[DFT-r2SCAN] InCu4Y(110) surface [F-43m]: work function = 4.2 eV
[DFT-r2SCAN] Bi8S3(01-15) surface [R-3m]: work function = 4.1 eV
[DFT-HSE06] stillwellite-type LaGeBO5 [P3_1]: calculated band gap = 6.1 eV
[Boltzmann equation in r2SCAN+U] NiCoV4O12 [C2] (remark: without scattering by spins): ratio of the best direction's lattice thermal conductivity to the worst's at 300 K by the Boltzmann equation in r2SCAN+U = 1.87, lattice thermal conductivity in its worst direction at 300 K by the Boltzmann equation in r2SCAN+U = 2.10 W/(m K), mean lattice thermal conductivity in r2SCAN+U at 300 K = 2.80 W/(m K)
[the Boltzmann equation for a metal (on r2SCAN's electron-phonon coupling, with PBEsol's spin-orbit correction)] AgI2 [C2/m]: mean free path of electrons at 300 K in r2SCAN, with any correction for spin-orbit coupling = 3.2 nm, phonon-limited resistivity at 300 K in r2SCAN, with any correction for spin-orbit coupling = 79.55 μΩ cm, resistivity at 300 K of a square wire 8 nm wide in r2SCAN, with any correction for spin-orbit coupling = 90.1 μΩ cm, Drude lifetime of the electrons at 300 K = 5.66 fs, ratio of the highest to the lowest resistivity by direction in r2SCAN, with any correction for spin-orbit coupling = 74.57, phonon-limited resistivity at 300 K along the best direction in r2SCAN, with any correction for spin-orbit coupling = 43.51 μΩ cm
[r2SCAN+rVV10] Nd4O4Se3 [Amm2] (remark: 4f moments left out): net magnetic moment = 0.0 μB per atom
[DFT-r2SCAN] Mg4Nb2O9 [P-3c1]: density = 4.39 g/cm³, energy above competing phases = -16 meV/atom, cohesive energy = 6.02 eV/atom
[r2SCAN+D4] ZrVSi [P4/nmm]: net magnetic moment = 0.0 μB per atom
[r2SCAN+rVV10] Lu2SrSe4 [Pnma]: formation energy = -2.2 eV per atom
[DFT-r2SCAN] NbUC2 [R-3m]: shear modulus = 140 GPa, Young's modulus = 346 GPa
[DFT-r2SCAN] Al2Mg2S5 [P-3m1]: bulk modulus = 34 GPa
[r2SCAN+rVV10] Mg5SeS4 [I4/m]: bulk modulus = 78 GPa